Calculated properties

Q: What does r2SCAN with spin–orbit coupling give for C14 TaCo2 (P63/mmc)?
A: The anisotropy constant K is -3.10 MJ/m³ and the magnetocrystalline anisotropy (MCA) is -0.37 meV per magnetic atom.

Q: What does r²SCAN give for the 193Ir Mössbauer spectrum of MgIrCuZn (Pmmm)?
A: The Mössbauer quadrupole splitting of iridium is 1.55 mm/s, the principal EFG component V$_{zz}$ at the Ir site is 9.22 ×10²¹ V/m² and the electric field gradient asymmetry η at the iridium nucleus is 0.76.

Q: What does r2SCAN with HSE06 band edges give for the $\mathrm{Mo_{V}}$ defect in strontium vanadium oxide SrV$_2$O$_6$ (C2/m) (in the growth regime where the defect forms most readily) (remark: The perfect crystal gains by a distortion that a defect or a carrier set off in another calculation, so it is probably unstable at 0 K, and these numbers are for the undistorted form)?
A: The energy of formation for net charge +1 with the electron chemical potential at the VBM is -2.54 eV and the energy of formation for net charge 0 with the electron chemical potential at the VBM is 0.69 eV.

Task: estimate the HSE06 result for As vacancy in SrZn2As2 (P-3m1) (remark: further charges may be stable).
Answer: charge-state transition level (+1/-2) referenced to the VBM 0.95 eV and charge-state transition level (+1/-2) under the CBM 0.19 eV

Task: estimate the r²SCAN result for intermetallic NiPt$_6$Au (P4/mmm).
Answer: Au quadrupolar coupling magnitude 29.6 MHz and frequency of the uppermost Au NQR line 14.8 MHz

Q: What does r²SCAN give for intermetallic Mg$_3$PdAu (Cmcm)?
A: The principal EFG component V$_{zz}$ at the Au site is -4.70 ×10²¹ V/m² and the electric field gradient asymmetry η at the gold nucleus is 0.06.

Q: What does r2SCAN+rVV10 shifted to the HSE06 gap give for the rubidium platinum phosphide Rb$_4$PtP$_2$ (R$\bar{3}$m)?
A: The n(589 nm) is 3.96.

Q: What does r²SCAN give for the copper beryllium gallium selenide CuBeGaSe$_3$ (Cm)?
A: The polaron-renormalized hole effective mass is 0.95 m_e.